First-principles data

Ca₅Al₂(112) slab in Ibam, no. 72 / r2SCAN / γ_surf: 0.66 J m-2
Ta₄CN₃(101̄0) slab in P6̄m2, no. 187 / r2SCAN / γ_surf: 3.05 J m-2
Y3Ni2RhAs3 in Cmcm, (011) surface, no spin / r2SCAN / γ_surf: 1.24 J m-2
TaRe₂(103) slab in I4/mmm, no. 139 / r2SCAN / γ_surf: 2.99 J m-2
Cs11KMg2Ge16 in P21, (100) surface / r2SCAN / γ_surf: 0.21 J m-2
LaCu₂Al₁₀(113) slab in Fmmm, no. 69 / r2SCAN / γ_surf: 1.01 J m-2
LiZnN in F-43m, (111) surface / r2SCAN (remark: may be polar) / γ_surf: 1.15 J m-2
ScNi₄Si(110) slab in Cmmm, no. 65, NM calculation / r2SCAN / γ_surf: 2.09 J m-2
CuAl₂PN₄(010) slab in Pmc2₁, no. 26 / r2SCAN (remark: may be polar) / γ_surf: 2.35 J m-2
PtGe₃O₈(100) slab in C2/c, no. 15 / r2SCAN / γ_surf: 1.58 J m-2
B2 LuIr(110) slab in Pm3̄m, no. 221 / r2SCAN / γ_surf: 1.82 J m-2
Sr₂NiBi(001) slab in Pnma, no. 62 / PBEsol / γ_surf: 0.61 J m-2
GaAlSb₂(102) slab in I4̄2d, no. 122 / r²SCAN+rVV10 / γ_surf: 0.73 J m-2
W3Mo in Fm-3m, (110) surface / r2SCAN / γ_surf: 3.41 J m-2
Ag₃AsO₄(211) slab in P4̄3n, no. 218 / r2SCAN / γ_surf: 0.54 J m-2
MgBeTe₂(100) slab in Pna2₁, no. 33 / r2SCAN / γ_surf: 0.34 J m-2